{"formula": "SnSi6C", "sg": "Pm", "xc": "PET-OMat-S (machine-learned potential)", "softest optical mode frequency at q = 0 (negative if unstable) [cm⁻¹]": 63.85}
{"formula": "CaY2Te3", "sg": "P-3m1", "xc": "PBEsol", "softest optical mode frequency at q = 0 (negative if unstable) [cm⁻¹]": 80.54, "phonon contribution to the basal-plane electrical resistivity at 300 K [μΩ·cm]": 42.91, "phonon-limited electrical resistivity ρ_c at 300 K [μΩ·cm]": 158.5, "electron-phonon mass enhancement parameter λ": 0.427, "electron MFP at 300 K [nm]": 4.484}
{"formula": "ThHfBr₈", "sg": "I-4m2", "xc": "CAM-B3LYP+SOC", "softest optical mode frequency at q = 0 (negative if unstable) [cm⁻¹]": 20.23}
{"formula": "SrLaKF₆", "sg": "P3", "xc": "HSE06", "softest optical mode frequency at q = 0 (negative if unstable) [cm⁻¹]": 14.97}